First-principles data

crystal & symmetry & system & functional & frequency below which phonons contribute 50% of κL [1/cm] & frequency below which phonons contribute 90% of κL [1/cm] \\
\hline
Na2Cu3Ge4O12 & P-1 & T = 300 K & DFT-r2SCAN & 50 & 201 \\
SrGd2O4 & Pnma & T = 300 K & DFT-r2SCAN & 56 & 146 \\
tetragonal Nb5Ge3 & - & T = 600 K & DFT-r2SCAN & 88 & 193 \\
Li2Nb2SeS3 & P3m1 & at 300 K & DFT-r2SCAN & 121 & 165 \\